Computed values

Q: What does r²SCAN give for Al2 Cu1 Na1 Si1 in I4/mmm, tetragonal?
A: The crystallographic density Dx is 3.22 g/cm^3, the decomposition energy ΔEd (compound minus competing phases) is 78 meV per atom, the E_coh is 3.47 eV atom⁻¹ and the DOS at the Fermi level is 0.16 per eV per atom.